Calculated properties

tetragonal K2MnV2O7 (P-42_1m, No. 113) was studied in r2SCAN+U, where its average atomic basin volume of potassium from Bader analysis equals 20.2 Å^3, its average atomic basin volume of manganese from Bader analysis equals 12.8 Å^3, its average atomic basin volume of vanadium from Bader analysis equals 7.7 Å^3 and its average atomic basin volume of oxygen from Bader analysis equals 18.8 Å^3.

tetragonal SrCu6As4 (I4/mmm, No. 139) was studied in r2SCAN meta-GGA, where its wavelength of the reflectance dip equals 530 nm and its R_min at the reflectivity dip equals 32 %.

tetragonal TiTa4Fe5 (P4/mmm, No. 123) was studied in r2SCAN meta-GGA, where its density of states at the Fermi energy equals 0.61 per eV per atom.

Within r2SCAN meta-GGA, orthorhombic CsOsO3N (Pnma, No. 62) is found to have a hole mass along the a-axis of 4.6 m0, a c-axis hole effective mass of 6.5 m0 and an effective mass of holes in the b direction of 8.5 m0.

Within r2SCAN meta-GGA, ScGaO3 (Pnma) is found to have a ΔE_hull of 56 meV atom⁻¹, an atomization energy per atom of 5.99 eV per atom and a D_calc of 5.40 g cm⁻³.

trigonal LiYPd2Ge2 (P-3m1, No. 164) was studied in r2SCAN meta-GGA, where its d_NN(Pd–Ge) equals 2.50 angstrom, its d_NN(Li–Pd) equals 2.66 angstrom and its d_NN(Y–Ge) equals 3.04 angstrom.

Within r2SCAN+rVV10, ZnInAsSe (R3m) is found to have an average atomic basin volume of zinc from Bader analysis of 15.9 Å^3, an average atomic basin volume of indium from Bader analysis of 22.1 Å^3, an average atomic basin volume of arsenic from Bader analysis of 30.7 Å^3 and an average atomic basin volume of selenium from Bader analysis of 33.3 Å^3.

rhombohedral Na3Sc3TiS8 (R-3m, No. 166) was studied in r2SCAN meta-GGA, where its electron density-of-states effective mass equals 2.5 m0, its CB effective density of states at 300 K equals 1e+20 per cm³, its energy separation to the next conduction band equals 0.02 eV, its hole mass equals 0.67 m0, its density of states effective mass of holes equals 1.8 m0 and its effective density of states in the valence band at 300 K equals 6.3e+19 per cm³.

Within r2SCAN meta-GGA, Sc2IrPd3Sn4 (P-4m2) is found to have a reflectivity (450 nm) of 55 %, a reflectivity (550 nm) of 55 %, a reflectivity (633 nm) of 58 % and a reflectivity (650 nm) of 58 %.

monoclinic C7H14ClNO2 (P2_1/m, No. 11) was studied in r2SCAN+rVV10, where its average C Bader charge equals 0.29 e, its average H Bader charge equals 0.16 e, its average O Bader charge equals -1.23 e, its average N Bader charge equals -1.12 e and its average Cl Bader charge equals -0.76 e.

Within r2SCAN+U, monoclinic KCuScF6 (C2, No. 5) is found to have a K 3p orbital occupancy per atom of 6.0, an occupied K 3p band centre relative to the VBM of -10.07 eV, a Cu 3d orbital occupancy per atom of 9.1, an occupied Cu 3d band centre relative to the VBM of -2.71 eV, a Sc 3d orbital occupancy per atom of 1.0 and an occupied Sc 3d band centre relative to the VBM of -3.19 eV.

orthorhombic SrPdPtAl5 (Imm2, No. 44) was studied in r2SCAN meta-GGA, where its small-sphere absorption in water over the 400–700 nm range equals 17 μm²/μm³ and its small-sphere absorption in water over the 700–1350 nm range equals 5.1 μm²/μm³.

Within r2SCAN+rVV10 shifted to the HSE06 gap, triclinic C13H20O3 (P-1, No. 2) is found to have a long-wavelength refractive index of 1.62, an ε_∞ of 2.64, a RI at 589 nm of 1.64, a zero-frequency electronic birefringence Δn(0) of 0.098, a refractive-index anisotropy at 589 nm of 0.105 and an Abbe number (ν_d) of 60.

Within r2SCAN+rVV10, orthorhombic GeS (Amm2, No. 38) is found to have a Ge 4s contribution to N(E_F) in states per eV per Ge atom of 0.016, a Ge 4p contribution to N(E_F) in states per eV per Ge atom of 0.049 and a S 3p contribution to N(E_F) in states per eV per S atom of 0.029.

Y2NiGaGe5 (Amm2) was studied in r2SCAN meta-GGA, where its E_form equals -0.55 eV per atom.

Within r2SCAN meta-GGA, tetragonal Y2CoIrB2N2 (P-4m2, No. 115) is found to have a net magnetization of 0.028 T and a degree of spin polarisation at the Fermi energy of -30 %.